{"compound": "trigonal Cd3HgZn2Te6", "space_group": "P3m1", "system": "under 0.5 GPa pressure", "method": "HISS+SOC", "calculated energy gap [eV]": 1.1}
{"compound": "tetragonal InGaAl2Sb4", "space_group": "P-42m", "method": "r2SCAN meta-GGA", "remark": "doubtful", "average ε∞": 12.44, "κl,avg (300 K) [W/m·K]": 20.81, "lattice thermal conductivity perpendicular to the c axis at room temperature [W/m·K]": 21.09, "c-axis component of the lattice thermal conductivity tensor at room temperature [W/m·K]": 20.24, "average lattice thermal conductivity of the isotopically pure crystal at room temperature [W/m·K]": 21.07, "polarization-averaged long-wavelength refractive index": 3.526}
{"compound": "monoclinic IO2F", "space_group": "Cc", "system": "+1% isotropic strain within the (010) plane", "method": "r2SCAN+D3(BJ)", "remark": "doubtful: it relaxed to a cell whose proportions differ from the given one's by over 8%", "softest optical mode frequency at q = 0 (negative if unstable) [cm⁻¹]": 90.95}
{"compound": "orthorhombic NbAsS", "space_group": "Immm", "system": "+3% [001] uniaxial strain", "method": "DFT (PBEsol)", "cell length a [Å]": 3.421, "lattice parameter b [Å]": 4.935, "lattice constant c [Å]": 12.22, "calculated density [g/cm3]": 6.435, "average nearest-neighbour interatomic distance [Å]": 2.505, "minimum first-shell distance around S [Å]": 2.556}
{"compound": "cubic Y3GaN", "space_group": "Pm-3m", "system": "+1.6% [001] uniaxial strain", "method": "r2SCAN+SOC", "DOS near EF (about ±0.2 eV) [states/eV per atom]": 0.374, "energy difference ΔE with respect to the unstrained lattice [meV atom⁻¹]": 3.036, "uniaxial normal stress (compression negative) [GPa]": 2.805}
{"compound": "tetragonal CsRb4AgO2Te", "space_group": "P4/mmm", "method": "r2SCAN+D4", "remark": "doubtful", "electron band mass [m0]": 0.65}
{"compound": "zinc-blende CdTe", "space_group": "F-43m", "method": "RS-DDH", "calculated energy gap [eV]": 1.5, "measured": "band gap = 1.49 eV (zincblende, 298 K, direct)"}
{"compound": "tetragonal Pd7In", "space_group": "I4/mmm", "system": "+3% strain along [100], no Poisson relaxation", "method": "HSE06 hybrid DFT", "softest optical mode frequency at q = 0 (negative if unstable) [cm⁻¹]": 83.12}
{"compound": "trigonal RbNaCdF6", "space_group": "P312", "method": "r2SCAN+SOC", "average volume per atom [Å³ per atom]": 19}
{"compound": "tetragonal MoRuAl", "space_group": "I4mm", "method": "WC", "calculated energy gap [eV]": 0.0}
{"compound": "rhombohedral Ge3Sn2S3Se2", "space_group": "R3m", "system": "under 2 GPa pressure", "method": "HSE06 hybrid DFT", "average volume per atom [Å³ per atom]": 22}
{"compound": "rhombohedral Nb2V3Al", "space_group": "R-3m", "system": "+2.4% isotropic strain within the (11-20) plane", "method": "r2SCAN meta-GGA", "calculated energy gap [eV]": 0.0}